DFT results

TiN(001)/HfO2(010)/TiN(001) heterostructure with HfO2 in the monoclinic phase, O atom (bonded to 3 Hf at 2.08 to 2.23 Å; 2.3 Å from the defect's centre; 3.6 Å into the monoclinic HfO2(010) from the electrode's outer plane) at H on O's site (1.8 Å into the monoclinic HfO2(010) from the electrode's outer plane) in a stack | PBEsol ΔSCF on r²SCAN geometries (remark: atoms' shifts narrowly missed their lab check; one small model of the interface; the stack has a lower, rebuilt form; the oxide's binding energies are probably too high) | core-level O 1s binding energy (from the Fermi level, calibrated to one measured line) 531.15 eV
reaction Co(CH2CHCH2)(CO)3(g) + 2 SiH3N(CH3)2(g) → CoSi2(s) + 2 CH3NCH2(g) + 3/2 C2H2(g) + 3 CO(g) + 5 H2(g) | ωB97M(2) with measured sublimation enthalpies and rev-vdW-DF2's formation energy of the solid (remark: the same calculation in ωB97M-V missed its lab check) | reaction enthalpy at 298 K 7.85 eV
O-precovered Ru(0001) (0.25 ML, hcp sites, 2×2), B atom (bonded to 3 Cl, and to Ru of the surface) of intact adsorbed BCl3, adsorbed at an areal density of 0.99/nm² | r²SCAN on r²SCAN+rVV10 geometries (remark: at best metastable, as a reacted form is lower) | Bader charge of B (ground state) 1.44 e | Bader charge of B (with the core hole, counting its charge) 0.26 e | adsorbate's gain of Bader electrons with the core hole (which overstates the charge transfer) 0.98
stack of pseudomorphic Ge on Si0.25Ge0.75(001), int. 2 | HISS (remark: the same calculation in HSE06 missed its lab check) | valence band offset (VBM of Ge less that of Si0.25Ge0.75) 0.24 eV
amorphous SiO2 with 4.1 OH per nm², surface O atom (bonded to H and Si, and to Hf of the adsorbate; donating an H bond to O; 0.4 Å below the adsorbate-free surface's top heavy atom; one of 2 alike) beside intact adsorbed HfI4, coverage 0.69 per nm² | r²SCAN on r²SCAN+rVV10 geometries (remark: one small patch, and a learned potential made the glass; the surface is metastable, as it has a lower form) | Bader charge of O (ground state) -1.54 e | Bader charge of O (with the core hole, counting its charge) -0.93 e | range of the initial-state O 1s shifts over the like atoms (highest less lowest) 0.14 eV
monoclinic hafnium oxide [P21/c, no. 14], Ti_{Hf}–C_{O} pair, ground-state configuration in each charge state | r2SCAN (remark: not checked against measurements) | relaxation volume (charge +4, Fermi level at the valence band top) 3.9 Å³ | relaxation volume (charge +4, Fermi level at the conduction band bottom) 7.4 Å³ | slope of the formation energy with tensile biaxial strain in the (001) plane (charge +4, Fermi level at the valence band top) 64 meV/% | slope of the formation energy with tensile strain under uniaxial stress along [100] (charge +4, Fermi level at the valence band top) 35 meV/%
Σ9 (111)/(-1-15)[1-10] asymmetric tilt grain boundary in CsCl-type NiAl | RPBE (remark: not checked against measurements) | grain boundary energy 0.887 J/m²
dissociative ionization of gaseous ScH2(OH) to ScH2⁺ + OH + 2e⁻ by electron impact | r²SCAN-D4//ωB97X-D3(BJ) (remark: not checked against measurements; a ground state's spin is unsure) | thermochemical threshold energy at 0 K 12.22 eV